{"compound": "wurtzite aluminum nitride", "space_group": "P63mc", "system": "vanadium-for-aluminum substitution, total magnetic moment 2 μB for q = 0 and 3 μB for q = -1", "method": "r2SCAN", "remark": "such barriers missed their lab check, and real ones can be far lower", "classical barrier to electron trapping by the defect in charge state 0, from configuration-coordinate curves [eV]": 0.00, "ΔEb for e⁻ capture (Marcus), initial charge state 0 [eV]": 0.00}
{"compound": "monoclinic hafnium oxide", "space_group": "P21/c", "system": "carbon-for-oxygen substitution paired with a lanthanum-for-hafnium substitution, O site, CN = 3 (Hf), d_avg = 2.08 Å, M = 1 μB (q = +2), 2 μB (q = +1), metastable at q = +2", "method": "DD-r²SCAN", "remark": "it has rearranged away from the named sites; one charge is never the lowest (negative U); from an extrapolated curve; such barriers missed their lab check, and real ones can be far lower", "classical barrier to electron trapping by the defect in charge state +2, from configuration-coordinate curves [eV]": 0.95}
{"compound": "monoclinic zirconia", "system": "nitrogen-for-oxygen substitution, O site, CN = 4 (Zr), d_avg = 2.21 Å, M = 1 μB (q = 0), 0 μB (q = -1), metastable at q = 0", "method": "DD-r²SCAN", "remark": "one charge is never the lowest (negative U); the host also self-traps holes; such barriers missed their lab check, and real ones can be far lower", "classical h⁺ capture barrier (CCD curve crossing, q_initial = -1) [eV]": 0.17, "nonradiative hole capture barrier in the Marcus approximation, charge state -1 before capture [eV]": 0.09}
{"compound": "alpha-alumina", "system": "carbon-for-oxygen substitution paired with a missing oxygen atom, total magnetization (μB): 1 for q = -1, 0 for q = -2, metastable minimum for q = -2", "method": "HSE06", "remark": "such barriers missed their lab check, and real ones can be far lower", "classical barrier to electron trapping by the defect in charge state -1, from configuration-coordinate curves [eV]": 0.33, "ΔEb for e⁻ capture (Marcus), initial charge state -1 [eV]": 0.36}
{"compound": "c-indium oxide", "system": "osmium-for-indium substitution, In site, CN = 6 (O), d_avg = 2.18 Å, M = 2 μB (q = +3), 3 μB (q = +2), metastable at q = +3", "method": "r2SCAN", "remark": "one charge would lose its carrier to a band; from an extrapolated curve; such barriers missed their lab check, and real ones can be far lower", "classical barrier to electron trapping by the defect in charge state +3, from configuration-coordinate curves [eV]": 0.35, "ΔEb for e⁻ capture (Marcus), initial charge state +3 [eV]": 0.49}
{"compound": "anatase TiO2", "space_group": "I41/amd", "system": "N on O's site, net spin 1 μB at charge +6 and 0 μB at charge +5, in a metastable form at charge +6", "method": "HSE06", "remark": "it has rearranged away from the named sites; one charge is never the lowest (negative U); an unsure charge correction; the carrier changes its orbital on the way; from an extrapolated curve; such barriers missed their lab check, and real ones can be far lower", "classical barrier to electron trapping by the defect in charge state +6, from configuration-coordinate curves [eV]": 0.59, "ΔEb for e⁻ capture (Marcus), initial charge state +6 [eV]": 0.88}
{"compound": "α-quartz SiO2", "space_group": "P3221", "system": "F on O's site next to a vacancy of O, net spin 0 μB at charge +3 and 1 μB at charge +2, in a metastable form at charge +3", "method": "DD-r²SCAN", "remark": "one charge is never the lowest (negative U); the pair isn't bound at some charges; an unsure charge correction; the carrier changes its orbital on the way; one vibration describes it poorly; such barriers missed their lab check, and real ones can be far lower", "classical h⁺ capture barrier (CCD curve crossing, q_initial = +2) [eV]": 0.00, "nonradiative hole capture barrier in the Marcus approximation, charge state +2 before capture [eV]": 0.02}
{"compound": "beta-gallium oxide", "space_group": "C2/m", "system": "potassium-for-gallium substitution, Ga site, CN = 6 (O), d_avg = 2.00 Å, M = 0 μB (q = 0), 1 μB (q = -1)", "method": "HISS", "remark": "a lower electronic state was found; one charge is never the lowest (negative U); one vibration describes it poorly; the host also self-traps holes; such barriers missed their lab check, and real ones can be far lower", "classical h⁺ capture barrier (CCD curve crossing, q_initial = -1) [eV]": 0.54}